corundum-type Mg4Ta2O9; r2SCAN; density: 6.22 g/cm³; energy relative to the most stable decomposition products: -24 meV/atom; crystal binding energy relative to isolated atoms: 6.31 eV per atom
Ni4TiGeO8 (F-43m); r²SCANh; calculated smallest direct gap: 3.86 eV; density: 5.70 g/cm³; energy relative to the most stable decomposition products: 1 meV/atom
ZrSnO4 (Cmmm), (110) surface; r2SCAN; surface energy: 1.37 J/m2
C2H9P2O6N (P-1); the RPA on formation and cohesion (on r²SCAN's orbitals); RPA cohesive energy: 4.07 eV per atom; ΔEf^RPA: -1.00 eV per atom
NiFeS4 (P21/c); r2SCAN; maximum atomic magnetic moment μ_max: 1.23 μ_B; μ_0M_s: 0.00 T; FM stabilisation energy against the most favourable competing order: -60 meV per magnetic atom
silver aluminum telluride (AgAlTe2) (I-42d); the RPA on the bulk modulus (on r²SCAN's orbitals); RPA bulk modulus: 49 GPa
Co-åkermanite (Ca2CoSi2O7); r²SCAN+U; formation energy: -3.00 eV per atom
CuIn3Sb2Te2 (P-4m2), (001) surface; r²SCAN+rVV10; ionisation energy: 5.41 eV